compound, symmetry, theory, bulk modulus [GPa]
Nb3V7O20, P1, DFT (r2SCAN), 206
SrLaAlTiO6, F-43m, DFT (r2SCAN), 199
Ca5ScS6, "P-3m1, no. 164", DFT (r2SCAN), 67
CdCoS2, "I-42d, no. 122", r2SCAN+rVV10, 69
NdHgAsO, P4/nmm, DFT (r2SCAN), 71
Ni3InSnS2, "R-3m, no. 166", DFT (r2SCAN), 87
MgTe, "Pm-3n, no. 223", DFT (r2SCAN), 29
Cu3Ta2O8, "P-1, no. 2", DFT (r2SCAN), 126
Cs2PbZnO4, "Pc, no. 7", DFT (r2SCAN), 49
MgAl2GeSb4, I-42m, r2SCAN+rVV10, 52
Cu7Al2O10, "P-1, no. 2", r2SCAN+U+rVV10, 121
ordered Mg0.25Cd0.75Te, "Pmn2_1, no. 31", DFT (r2SCAN), 39
W2As3TeSe3, "P312, no. 149", r2SCAN+rVV10, 35
K2MoSi3O9, "P-1, no. 2", r2SCAN+U, 76
SrMgO2, "Pnma, no. 62", DFT (r2SCAN), 66
Ca3Cd2As2Se2, R-3m, DFT (r2SCAN), 53
Ni3CuGa3Al, "R3, no. 146", DFT (r2SCAN), 157
Mn15Ni47BeB, "Imm2, no. 44", DFT (PBEsol), 206
Ti6GaGe5Sb4Te2, "Pmm2, no. 25", DFT (r2SCAN), 54
TaNi12Ge3, P4/mmm, DFT (r2SCAN), 219
NiCu2Be2, "P4/mmm, no. 123", DFT (r2SCAN), 168
ordered Hf0.5Ti0.5Pd3, "P6_3/mmc, no. 194", DFT (r2SCAN), 196
AgAlSiTe4, "I-4, no. 82", r2SCAN+rVV10, 33
PtTl2, "P6_3/mmc, no. 194", DFT (r2SCAN), 34